Computed values

gaseous Mo(CO)2(PH3), name: dicarbonyl(phosphine)molybdenum by PBE0-D3(BJ)//ωB97X-D3(BJ) (remark: not checked against measurements; a ground state's spin is unsure) -> adiabatic ionization energy (AIE) 7.10 eV
Sn_Ta in a-Ta₅₀Si₂₀N₃₀, mean of the per-site values by r²SCAN (remark: not checked against measurements; a learned potential made the glass; some hops end in hardly any well; sites were chosen for an easy hop of the host's atom) -> Em into a neighbouring V_Ta 0.67 eV, excess activation energy of vacancy-mediated hopping over Ta's own (hop barrier difference less vacancy binding) -1.68 eV
non-crystalline In–Ga–Zn oxide with [In]:[Ga]:[Zn] = 1:1:4, O atom (bonded to 2 In and 2 Zn; 3.22 Å from the defect) at an O vacancy holding one H (charge -1; as H on metal; the missing O was bonded to 1 Ga and 2 Zn; nearest metals Zn at 1.6 Å, Zn at 1.7 Å, Zn at 2.1 Å, Zn at 2.2 Å and Zn at 3.3 Å) by r²SCAN (remark: such values missed their lab check; a learned potential made the glass; it may ionize in a larger cell; metals trap two of the electrons, and in HSE06 such forms are almost never as stable as charge +1; includes a lasting rearrangement of the glass) -> oxygen-17 quadrupolar coupling C_Q -3.22 MHz, ηQ 0.16
Pd₃Bi₂S₂ (C2/m), r2SCAN-optimized geometry, lattice parameters a > b > c by r2SCAN + spin-orbit coupling + Boltzmann transport with a constant mean free path (remark: not checked against measurements) -> [ρ(B) − ρ(0)]/ρ(0) (orbital, B ⊥ J, mean of three axes, Bλ = 100 T nm) 1.1 %, [ρ(B) − ρ(0)]/ρ(0) (orbital, B ⊥ J, mean of three axes, Bλ = 1000 T nm) 45 %, longitudinal Lorentz-force magnetoresistance Δρ/ρ0 (three-axis mean, B × mean free path = 100 T nm) 0.60 %, longitudinal Lorentz-force magnetoresistance Δρ/ρ0 (three-axis mean, B × mean free path = 1000 T nm) 14 %